Computed values

zinc-blende GaAs in F-43m, Er on Ga's site, neutral, 1e20 defects/cm³ by HSE06 (partly with r²SCAN force constants) + T-matrix and Boltzmann transport (remark: the same calculation in r2SCAN missed its lab check; from a small supercell, whose images affect the defect strongly) → lattice contribution to thermal conductivity at room temperature including boundary scattering with Lb = 20 nm 5.53 W m⁻¹ K⁻¹, lattice contribution to thermal conductivity at room temperature including boundary scattering with Lb = 100 nm 10.1 W m⁻¹ K⁻¹, lattice contribution to thermal conductivity at room temperature including boundary scattering with Lb = 1000 nm 15.3 W m⁻¹ K⁻¹
free pair of neutral sulfur and platinum atoms, lowest-lying state found, central collision (b = 0), energy in the centre-of-mass frame by scalar-relativistic ωB97M-V (remark: not checked against measurements) → minimum approach distance at an energy of 300 eV 0.829 Å, minimum approach distance at an energy of 1000 eV 0.593 Å, minimum approach distance at an energy of 3000 eV 0.418 Å
β-phase Ga2O3(-201) with an amorphous Al2O3 overlayer, Ga atom (bonded to 4 O at 1.77 to 2.08 Å; 5.0 Å from the defect's centre; 0.2 Å into the β-Ga2O3 from the interface) at an O vacancy with added H (charge +3; 4.6 Å into the β-Ga2O3 from the interface) in a stack by HSE06 ΔSCF (remark: atoms' shifts narrowly missed their lab check; one small model of the interface; the glass has partly ordered; includes a wider rearrangement of the stack; atoms move off their sites; the passivant doesn't stay bonded at the defect) → core-level Ga 2p binding-energy shift (relative to the mean line inside the β-Ga2O3 without the defect) 1.07 eV
adsorbed Au cluster of size n = 4 on Cu(111), most stable structure that is 3D or stands on the surface by r²SCAN+rVV10 → shortest Au-Au distance in the cluster 2.66 Å, shortest adsorbate–Cu(surface) distance 2.48 Å, cluster charge by Bader (QTAIM) partitioning -0.88 e, ms of the cluster (Hirshfeld, net) 0.0 μ_B, E_adh, frozen free-cluster reference (positive = bound) 8.13 eV
Pca2_1 ZrO2 (001) slab in vacuum (3 cation layers), polarized along c, with OH⁻ and H⁺ bound to the positive and negative surfaces respectively, each at a coverage of 1 per 27 Å² by PBEsol on r²SCAN+rVV10 geometries (remark: not checked against measurements; sensitive to the arrangement of H) → vacuum level step across the film (positive-polarization side minus negative-polarization side) -0.19 eV
W in Im-3m, [1-10]-oriented step edge on the (110) face, unreconstructed monolayer-high step modeled by a (9 9 -2) vicinal slab with 14.2 Å terraces, site-averaged over W having 10 neighbors within a radius of 3.28 Å by PBEsol → displacement Δz from the ideal bulk site along the outward normal of the vicinal surface -0.07 Å, average bond length change relative to bulk -1.2 %, mean energy of the filled d states (EF set to zero) -2.42 eV
clean m-HfO2(-111), C atom (bonded to 3 H and O) of intact adsorbed MeOH, coverage = 0.76/nm2 by r²SCAN+rVV10 → C–H bond length 1.09 Å, C–O bond length 1.43 Å, z coordinate relative to the highest non-hydrogen atom of the slab without adsorbate 1.8 Å
HfSiO4 in I41/amd, interstitial hydrogen, charge 0, spin 1/2, about C2 symmetry, nucleus: H with 2 Si at 1.91 Å and 4 O at 1.92 to 2.04 Å, part of the defect and with the most spin by HSE06 (remark: this charge is never the stable one) → ¹H principal hyperfine coupling constant (smallest in magnitude) 1224 MHz, intermediate-magnitude principal value of the ¹H hyperfine tensor 1242 MHz, largest-magnitude principal value of the ¹H hyperfine tensor 1243 MHz
c-BN, chromium atom occupying a boron lattice site, lowest formation energy configuration for each q by HSE06 (remark: not checked against measurements) → relaxation volume for q = -1, EF at the VBM 11.7 Å^3, relaxation volume ΔV_rel of the -1 charge state, Fermi energy at the conduction band edge 11.2 Å^3, (dE_f/dε_∥)_min over orientations, (001) biaxial strain, tension positive, q = -1, EF = E_VBM -521 meV/%, biaxial strain coefficient of the defect formation energy ((001) plane, tensile positive), highest value over all orientations, charge state -1, Fermi energy at the valence-band edge -432 meV/%, strain sensitivity of the defect formation energy under [110] uniaxial tensile stress, signed minimum over orientations (q = -1, Fermi level at VBM) -263 meV/%, maximum strain derivative of the defect formation energy over orientations, uniaxial tension along [110], charge state -1, Fermi level at the VBM -218 meV/%
gaseous GaMe2(NHMe), name: dimethyl(methylamido)gallium by r²SCAN-D4//ωB97X-D3(BJ) (remark: this method's mean absolute error is over its lab check's limit) → vertical IP 8.25 eV
O⁺ fragment ion production via e⁻ + FeOF → FeF + O⁺ + 2e⁻ in the gas phase by ωB97M-V//ωB97X-D3(BJ) (remark: not checked against measurements; a ground state's spin is unsure) → thermochemical threshold Eth(0 K) 18.03 eV
Ru vacancy migration along the Σ3 [1-10](112) symmetric tilt GB of RuAl (CsCl structure) by RPBE (remark: not checked against measurements) → migration energy barrier in the [1-10] direction 1.72 eV, migration energy barrier in the [11-1] direction 2.31 eV, lowest-direction migration energy relative to bulk -0.24 eV, migration barrier in the easiest direction minus the bulk's, plus the segregation energy -0.41 eV
underdense amorphous InGaZnO4 of density 5.53 g/cm³, In atom (neighbours O at 2.11, 2.12, 2.13 and 2.26 Å; nearest metal In at 3.05 Å; 2.15 Å from the defect) with the most spin in its sphere at an O vacancy (charge +1; the missing O was bonded to 2 In and 1 Ga; nearest metals In at 1.9 Å, In at 2.2 Å, Ga at 2.9 Å, Ga at 3.2 Å and Zn at 3.2 Å) by r²SCAN (remark: not checked against measurements; a learned potential made the glass; this method's Ga and In couplings were 30 to 70% too small in two measured radicals; the isotropic part lacks core polarization; this form is never the stable one in HSE06) → Fermi contact term for ¹¹⁵In 2520 MHz, principal value of A(¹¹⁵In) with the smallest magnitude 2454 MHz, ¹¹⁵In hyperfine coupling tensor principal component (intermediate in magnitude) 2456 MHz, ¹¹⁵In A-tensor principal value (largest by absolute value) 2649 MHz
HN(CH3)2 adsorbate on the Al/Ni-terminated NiAl(110) facet by detailed balance with unit sticking on rev-vdW-DF2 (remark: this method missed its lab check on binding energies) → log10 k_des(200 °C) in s⁻¹ 6.1, log10 k_des(300 °C) in s⁻¹ 7.9, log10 k_des(400 °C) in s⁻¹ 9.2
amorphous SiO2 with 4.1 OH per nm², carrying the product of O-H* + Ru(C6H6)(chd) → O-Ru(C6H6)(chd·H)*, reaction Ru(C6H6)(chd·H)* + H2 → RuH(C6H6)(chd·H)* + H* (with that H on an atom that held the fragment, and then RuC12H16 leaves to the gas), 1.45 nm² cell by optB88-vdW//r²SCAN+rVV10 (remark: not checked against measurements; one patch of a glass that a learned potential made; the precursor's own reaction is doubtful; the reference surface relaxed to a lower form; the slab has a lower form) → reaction energy from the separated reactants to the adsorbed products 0.02 eV, ΔE, separated reactants → separated products 1.49 eV, product desorption energy 1.47 eV
WC in P-6m2, free-standing [10-10] nanowire (d = 0.65 nm), 16 atoms per unit cell, composition W8C8, T = 300 K, transport along the wire axis by PBEsol + non-self-consistent spin-orbit coupling on rescaled r²SCAN geometries (remark: not checked against measurements; functionals differ widely on its moments) → ballistic conductance at E − EF = -0.2 eV 1.76 G₀, ballistic conductance at E − EF = -0.1 eV 0.443 G₀, ballistic conductance at E − EF = +0.1 eV 0.595 G₀, ballistic conductance at E − EF = +0.2 eV 1.83 G₀